First-principles data

With r²SCAN, we obtain for Cd₅Hg₇S₁₀Se₂ [Pm] (remark: doubtful) an energy of formation of -0.44 eV per atom. Calculations on ZrCoHg [P6̄2m] with GGA-PBEsol yield an energy of formation of -0.19 eV per atom. With PET-MAD-S 1.6+D3(BJ) (machine-learned potential), we obtain for GaAl₂BN₄ [I4̄] an energy of formation of -1.19 eV per atom. With r²SCAN, we obtain for Sr₂CuAsO [P2₁/m] an energy of formation of -1.64 eV per atom. With r²SCAN, we obtain for MoWNi4Si6 [Pm] an energy of formation of -0.41 eV per atom. Calculations on α-PbO2-type SnO₂ with MACE-MPA-0 (machine-learned potential) yield an energy of formation of -1.81 eV per atom. In experiments on SnO2 (tetragonal, P42/mnm), the formation enthalpy is -580.7 kJ/mol (298 K). Calculations on PtAg₃HgCu₃ [Pmmm] with r²SCAN+SOC (remark: doubtful: it includes the strain energy of another functional's geometry) yield an energy of formation of 0.07 eV per atom. With r²SCAN+D3(BJ), we obtain for a sheet of SnSSe [C2/m] (1 layer) an energy of formation of -0.44 eV per atom. With MS1, we obtain for ZrCuGaSe3 [Cmcm] (remark: doubtful: it includes the strain energy of another functional's geometry) an energy of formation of -0.77 eV per atom. Calculations on Ba₃Mg₂ [P4/mmm] with PET-OMAD-S (machine-learned potential) yield an energy of formation of -0.03 eV per atom. With SevenNet-l3i5 (machine-learned potential), we obtain for Ca₂TaNb₃Ru₆ [I4mm] an energy of formation of -0.23 eV per atom. Calculations on Zr3SiGe2 [C2/c] with PET-OMAD-S (machine-learned potential) yield an energy of formation of -0.94 eV per atom. Calculations on a 2D form of MoSn₄S₁₀ [C2/m] (1 layer thick) with rVV10 yield an energy of formation of -0.41 eV per atom. With r²SCAN-L, we obtain for Tl6SePo2 [C2/m] (remark: doubtful: it includes the strain energy of another functional's geometry) an energy of formation of -0.27 eV per atom. Calculations on Cd₂Zn₃S₂Se₃ [Imm2] with HSE yield an energy of formation of -0.84 eV per atom. With MACE-MPA-0 (machine-learned potential), we obtain for HfTi₂Se₆ [P3̄1c] (remark: doubtful: it includes the strain energy of another functional's geometry) an energy of formation of -1.18 eV per atom.